ZrNH (space group #129)
functional: DFT (r2SCAN)
energy relative to the F-43m order: 181.1 meV/atom

InGa3BAs5 (space group #160), under 4 GPa pressure
functional: DFT (r2SCAN)
density of states within about 0.2 eV of the Fermi level: 0.025 states/eV per atom

Ti2Co (space group #227)
functional: SevenNet-l3i5 (machine-learned potential)
energy of formation: -0.35 eV/atom

LaAlTiO5 (space group #15), (001) plane strained biaxially by +3%
functional: DFT (PBEsol)
remark: doubtful: two programs disagree under PBEsol
mean electron mass: 2.06 m_e

InGa2AlAs4 (space group #111)
functional: HSEsol
volume: 23.5 Å³/atom

Ba4Ta2O9 (space group P63/m), +1.2% uniaxial strain along [1-100]
functional: r²SCAN+rVV10
computed smallest direct gap: 4.516 eV

MgLa2CrO6 (space group R-3), -1.6% biaxial strain in the (0001) plane
functional: DFT (r2SCAN)
density of states within about 0.2 eV of the Fermi level: 0.504 states/eV per atom
spin polarisation near the Fermi level: 100 %
largest spin moment on one atom: 2.022 μB
energy relative to the unstrained cell: 6.985 meV/atom
mean in-plane stress, positive in tension: -5.808 GPa

Na2CuSbS4 (space group #38), (001) plane strained biaxially by +1.5%
functional: PBEsol+DMFT
largest lasting moment of a d shell in the paramagnet: 0.062 μB
largest instantaneous moment of a d shell: 0.412 μB
mass enhancement of the quasiparticles: 1.019

NiPdIn2 (space group #25), (001) plane strained biaxially by -1%
functional: MACE-MPA-0 (machine-learned potential)
volume: 16.6 Å³/atom

Hg3ZnS2Se2 (space group #156), +1% strain along the [1-100] axis, no transverse cell relaxation
functional: Stillinger-Weber (force field)
energy relative to the unstrained cell: 0.772 meV/atom
uniaxial stress, positive in tension: 0.971 GPa

Mg2LaTaO6 (space group #148)
functional: hybrid DFT (HSE06)
computed band gap: 5.92 eV

Ti3NbRu3Co (space group #99)
functional: DFT (PBEsol)
density: 8.815 g/cm³
mean distance to the nearest neighbour: 2.617 Å
lattice constant a: 3.037 Å
lattice constant c: 12.22 Å
mean distance from the Nb site to its 14 nearest neighbours: 2.840 Å